Calculated properties

| Compound | System | Functional | Remark | Thermochemical onset at 0 K [eV] |
|---|---|---|---|---|
| gas-phase ion-pair formation e⁻ + AlMe2(dmae) → AlMe(dmae)⁺ + CH3⁻ + e⁻ | dmae: 2-dimethylaminoethoxo | CCSD(T)//ωB97X-D3(BJ) | not checked against measurements | 8.54 |
| gas-phase dissociative ionization e⁻ + Ru(NH2)(hfac)(CO)2 → Ru(NH2)(CO)2 + hfac⁺ (rearranged) + 2 e⁻ | hfac: hexafluoroacetylacetonato | B2GP-PLYP-D3(BJ)//ωB97X-D3(BJ) | not checked against measurements | 13.82 |
| gas-phase dissociative electron attachment e⁻ + MnCp(CO)2(NCMe) → Mn(CO)2(NCMe) + Cp⁻ | NCMe: acetonitrile | B2GP-PLYP-D3(BJ)//ωB97X-D3(BJ) | not checked against measurements; the double hybrid and the other functionals disagree | 3.76 |
| gas-phase dissociative electron attachment e⁻ + SiCl2(NEt2) → SiCl2 + NEt2⁻ | - | CCSD(T)//ωB97X-D3(BJ) | not checked against measurements | 1.55 |